First-principles data

hybrid DFT (HSE06) predicts that an O atom (bonded to 3 Hf at 1.95 to 2.23 Å; 0.1 Å into the amorphous SiO2 from the SiO2/HfO2 interface nearest the channel's lower face) in a stack of HfO2/SiO2 on a (001)-oriented silicon substrate (remark: one small model of the interface) has an intrinsic-atomic-orbital (IAO) charge of O (ground state) of -0.72 e.
hybrid DFT (HSE06) gives an O atom (bonded to 2 Hf at 1.92 to 1.94 Å with an angle of 152°; 1.1 Å into the amorphous HfO2 from the interface) in a stack of a-HfO2/a-SiO2 stack (remark: one small model of the interface) an intrinsic-atomic-orbital (IAO) charge of O (ground state) of -0.72 e.
hybrid DFT (HSE06) predicts that an O atom (bonded to 2 Si at 1.62 to 1.64 Å with an angle of 131°; 0.2 Å from the defect's centre; 3.2 Å into the amorphous Si4O5N2 from the interface) at an N vacancy (charge -1; 3.0 Å into the amorphous Si4O5N2 from the interface) in a stack of Si4O5N2 on Si(001) (remark: one small model of the interface; atoms move off their sites) has an intrinsic-atomic-orbital (IAO) charge of O (ground state) of -0.92 e.
hybrid DFT (HSE06) gives an O atom (bonded to 1 Zr at 1.89 Å and 1 Hf at 1.94 Å with an angle of 124°; 5.1 Å from the defect's centre; 0.1 Å into the orthorhombic Hf0.5Zr0.5O2 from the interface) at an O vacancy (charge 0; 0.7 Å into the amorphous SiO2 from the interface) in a stack of (100)-oriented orthorhombic Hf0.5Zr0.5O2 on amorphous SiO2 (remark: one small model of the interface; the alloy is an ordered stand-in; atoms move off their sites) an intrinsic-atomic-orbital (IAO) charge of O (ground state) of -0.66 e.
hybrid DFT (HSE06) gives an O atom (bonded to 1 H at 0.97 Å, 1 Ga at 1.86 Å and 1 Al at 2.06 Å; bonded to the added H; 0.7 Å into the amorphous InGaZnO4 from the interface) at an O vacancy with added 2 H (charge +4; 1.8 Å into the amorphous InGaZnO4 from the interface) in a stack of a-Al2O3/a-InGaZnO4 stack (remark: one small model of the interface; includes a wider rearrangement of the stack; atoms move off their sites; the passivant doesn't stay bonded at the defect; the defect has rebonded away from its first site) an intrinsic-atomic-orbital (IAO) charge of O (ground state) of -0.71 e.
hybrid DFT (HSE06) predicts that an O atom (bonded to 2 Si at 1.61 to 1.64 Å with an angle of 166°; 1.6 Å from the defect's centre; 0.3 Å into the amorphous SiO2 from the interface) at a Si dangling bond (backed by two Si and one O) (charge 0; spin moment 1 μB; 0.8 Å into the Si from the interface) in a stack of SiO2-covered Si(001) (model #3) (remark: one small model of the interface) has an intrinsic-atomic-orbital (IAO) charge of O (ground state) of -0.90 e.
hybrid DFT (HSE06) predicts that an O atom (bonded to 3 Hf at 1.97 to 2.22 Å; 1.9 Å into the orthorhombic HfO2 from the interface) in a stack of (100)-oriented orthorhombic HfO2 on amorphous Al2O3 (remark: one small model of the interface) has an intrinsic-atomic-orbital (IAO) charge of O (ground state) of -0.77 e.
hybrid DFT (HSE06) gives an O atom (bonded to 2 Si at 1.62 Å with an angle of 124°; 5.5 Å into the amorphous SiO2 from the interface) in a stack of SiO2 film on Si3N4 (remark: one small model of the interface) an intrinsic-atomic-orbital (IAO) charge of O (ground state) of -0.92 e.
hybrid DFT (HSE06) gives an O atom (bonded to 1 H at 0.96 Å, 2 Zn at 1.96 to 2.09 Å and 1 In at 2.22 Å; bonded to the added H; 2.9 Å into the amorphous InGaZn4O7 from the interface) at Si on Zn's site with added H (charge +3; 2.3 Å into the amorphous InGaZn4O7 from the interface) in a stack of a-Al2O3/a-InGaZn4O7 stack (remark: one small model of the interface; includes a wider rearrangement of the stack) an intrinsic-atomic-orbital (IAO) charge of O (ground state) of -0.97 e.
hybrid DFT (HSE06) predicts that an O atom (bonded to 3 Al at 1.70 to 1.88 Å; 5.0 Å from the defect's centre; 5.1 Å into the amorphous Al2O3 from the interface at the Ga face (0001) of GaN) at an O vacancy (charge 0; 3.6 Å into the amorphous Al2O3 from the interface at the Ga face (0001) of GaN) in a stack of Al2O3 on GaN(0001) (remark: one small model of the interface; the glass has partly ordered) has an intrinsic-atomic-orbital (IAO) charge of O (ground state) of -0.92 e.
hybrid DFT (HSE06) predicts that an O atom (bonded to 1 Si at 1.67 Å, 1 Al at 1.95 Å and 1 Ga at 2.20 Å; 0.8 Å into the amorphous SiO2 from the interface at the metal face (0001) of Al0.25Ga0.75N) in a stack of Al0.25Ga0.75N/SiO2 heterostructure formed on the polar surfaces of Al0.25Ga0.75N (remark: one small model of the interface) has an intrinsic-atomic-orbital (IAO) charge of O (ground state) of -0.86 e.
hybrid DFT (HSE06) gives an O atom (bonded to 2 Si at 1.64 to 1.67 Å with an angle of 136°; 1.0 Å into the amorphous SiO2 from the interface at the Si face (0001) of 4H-SiC) in a stack of polar-face SiO2/4H-SiC interface model 4 (remark: one small model of the interface) an intrinsic-atomic-orbital (IAO) charge of O (ground state) of -0.89 e.